First-principles data

At the r2SCAN level, ordered Ga₁.₇₅Al₀.₂₅O₃ (P-1) shows a n(Ga 4s) per atom summed over filled states of 0.5, a gallium 4s band centre (filled states only, valence band top at zero) of -5.72 eV, a n(Ga 4p) per atom summed over filled states of 0.7, a gallium 4p band centre (filled states only, valence band top at zero) of -3.50 eV, a n(Al 3p) per atom summed over filled states of 0.6 and an aluminum 3p band centre (filled states only, valence band top at zero) of -3.56 eV.

According to r2SCAN, TiZnSb₂O₆ (P1) has a n(Sb 5p) per atom summed over filled states of 1.5, an antimony 5p band centre (filled states only, valence band top at zero) of -3.74 eV, a n(O 2p) per atom summed over filled states of 5.0 and an oxygen 2p band centre (filled states only, valence band top at zero) of -3.29 eV.

At the r2SCAN level, Hf3PdPt12 (P4/mmm) shows a n(Hf 5d) per atom summed over filled states of 2.9, a centre of gravity of the occupied Hf 5d states with respect to the Fermi energy of -3.98 eV, a n(Pd 4d) per atom summed over filled states of 9.3, a centre of gravity of the occupied Pd 4d states with respect to the Fermi energy of -2.39 eV, a n(Pt 5d) per atom summed over filled states of 8.9 and a centre of gravity of the occupied Pt 5d states with respect to the Fermi energy of -3.60 eV.

According to r²SCAN+rVV10, ordered Zr₀.₇₅Ti₀.₂₅Bi (Pmmn) has a n(Zr 4d) per atom summed over filled states of 3.1, a centre of gravity of the occupied Zr 4d states with respect to the Fermi energy of -1.93 eV, a n(Ti 3d) per atom summed over filled states of 2.9, a centre of gravity of the occupied Ti 3d states with respect to the Fermi energy of -1.38 eV, a n(Bi 6s) per atom summed over filled states of 1.7 and a centre of gravity of the occupied Bi 6s states with respect to the Fermi energy of -11.19 eV.

At the r²SCAN+rVV10 level, Pb₅Ag₂Cl₁₂ (C2/m) shows a n(Ag 4d) per atom summed over filled states of 9.9, a silver 4d band centre (filled states only, valence band top at zero) of -1.87 eV, a n(Pb 6s) per atom summed over filled states of 2.0, a lead 6s band centre (filled states only, valence band top at zero) of -7.11 eV, a n(Pb 6p) per atom summed over filled states of 1.2 and a n(Cl 3p) per atom summed over filled states of 5.5.

At the r2SCAN level, Ag₂PtPdBa₈ (P2/m) shows a n(Ag 4d) per atom summed over filled states of 9.9 and a centre of gravity of the occupied Ag 4d states with respect to the Fermi energy of -5.22 eV.

According to r²SCAN+rVV10, Cs3La2NpSe6 (C2/m) has a n(Np 5f) per atom summed over filled states of 4.2, a neptunium 5f band centre (filled states only, valence band top at zero) of -0.29 eV, a n(Se 4p) per atom summed over filled states of 4.8 and a selenium 4p band centre (filled states only, valence band top at zero) of -2.30 eV.

According to r²SCAN+rVV10, PuLaNBr₃ (C2/m) has a n(Pu 5f) per atom summed over filled states of 5.2, a plutonium 5f band centre (filled states only, valence band top at zero) of -0.85 eV, a n(N 2p) per atom summed over filled states of 3.9, a nitrogen 2p band centre (filled states only, valence band top at zero) of -2.63 eV, a n(Br 4p) per atom summed over filled states of 5.2 and a bromine 4p band centre (filled states only, valence band top at zero) of -3.86 eV.

According to r2SCAN, Cr₂Ti₃Ge₃ (P6₃/mcm) has a n(Ti 3d) per atom summed over filled states of 2.9, a centre of gravity of the occupied Ti 3d states with respect to the Fermi energy of -1.91 eV, a n(Cr 3d) per atom summed over filled states of 5.1, a centre of gravity of the occupied Cr 3d states with respect to the Fermi energy of -2.62 eV, a n(Ge 4s) per atom summed over filled states of 1.4 and a centre of gravity of the occupied Ge 4s states with respect to the Fermi energy of -9.66 eV.

At the r²SCAN+U level, R-MnO₂ shows a n(Mn 3d) per atom summed over filled states of 4.8, a manganese 3d band centre (filled states only, valence band top at zero) of -4.04 eV, a n(O 2p) per atom summed over filled states of 4.9 and an oxygen 2p band centre (filled states only, valence band top at zero) of -3.13 eV.

According to r²SCAN+rVV10, Bi₂Sn₃AgCa₃ (P-62m) has a n(Bi 6s) per atom summed over filled states of 1.8, a centre of gravity of the occupied Bi 6s states with respect to the Fermi energy of -11.20 eV, a n(Bi 6p) per atom summed over filled states of 4.1 and a centre of gravity of the occupied Bi 6p states with respect to the Fermi energy of -2.69 eV.

At the r2SCAN level, Ti2V4Ga3N3 (C2/c) shows a n(Ga 4p) per atom summed over filled states of 2.3, a centre of gravity of the occupied Ga 4p states with respect to the Fermi energy of -3.42 eV, a n(N 2p) per atom summed over filled states of 4.1 and a centre of gravity of the occupied N 2p states with respect to the Fermi energy of -6.13 eV.

According to r2SCAN, PdRhY₂ (P4/mmm) has a n(Y 4d) per atom summed over filled states of 2.0, a centre of gravity of the occupied Y 4d states with respect to the Fermi energy of -2.52 eV, a n(Rh 4d) per atom summed over filled states of 8.4, a centre of gravity of the occupied Rh 4d states with respect to the Fermi energy of -2.36 eV, a n(Pd 4d) per atom summed over filled states of 9.3 and a centre of gravity of the occupied Pd 4d states with respect to the Fermi energy of -3.58 eV.

According to r2SCAN, GaZn₂Pt₂ (P-3m1) has a n(Ga 4p) per atom summed over filled states of 2.4 and a centre of gravity of the occupied Ga 4p states with respect to the Fermi energy of -4.34 eV.

At the r²SCAN+rVV10 level, C₄H₄N₈ (P2₁/c) shows a n(C 2p) per atom summed over filled states of 2.5, a carbon 2p band centre (filled states only, valence band top at zero) of -5.01 eV, a n(H 1s) per atom summed over filled states of 0.7, a hydrogen 1s band centre (filled states only, valence band top at zero) of -6.51 eV, a n(N 2p) per atom summed over filled states of 3.2 and a nitrogen 2p band centre (filled states only, valence band top at zero) of -4.00 eV.

At the r2SCAN level, Nd₇O₁₇Se₄Cl₃ (P-1) shows a n(O 2p) per atom summed over filled states of 4.9 and an oxygen 2p band centre (filled states only, valence band top at zero) of -2.15 eV.